Simulation summary

Crystal, Case, Theory, Result
[In(C2H3O2)(H2O)5]2+ (solvent: water), "octahedral, singlet, ligand bound by 1 carboxyl O; ligand, in any protonation state: acetate", B3LYP-D4/C-PCM with no outer waters, length of the bond between In and the carboxyl O of the ligand 2.124 Å; shortest In–Ow bond distance 2.194 Å; length of the longest indium–water bond 2.226 Å
[In(C2O4)(H2O)4]⁺ dissolved in water, "octahedral, singlet, ligand bound by 2 carboxyl O; ligand, in any protonation state: oxalate", B3LYP-D4/C-PCM with no outer waters, length of the bond between In and the carboxyl O of the ligand 2.147 Å; shortest In–Ow bond distance 2.201 Å; length of the longest indium–water bond 2.231 Å
aqueous [In(C4H4O6)(OH)(H2O)2], "distorted octahedral, singlet, ligand bound by 1 alcohol OH and 2 carboxyl O, protonated at alcohol O and coordinated alcohol O; ligand, in any protonation state: L-tartrate", B3LYP-D4/C-PCM with no outer waters, length of the bond between In and the carboxyl O of the ligand 2.184 Å; bond length from In to the ligand's alcohol OH 2.292 Å; In–OH distance 2.046 Å; shortest In–Ow bond distance 2.253 Å; length of the longest indium–water bond 2.258 Å
[In(C3H7NO2)(OH)(H2O)4]2+ (solvent: water), "octahedral, singlet, ligand bound by 1 carboxyl O, protonated at amine N; ligand, in any protonation state: β-alaninate", B3LYP-D4/C-PCM with no outer waters, length of the bond between In and the carboxyl O of the ligand 2.159 Å; In–OH distance 2.075 Å; shortest In–Ow bond distance 2.237 Å; length of the longest indium–water bond 2.252 Å